Compound	Symmetry	Theory	Calculated energy band gap [eV]
AlCdPSe	R3m	DD-r2SCANH with spin-orbit coupling	2.6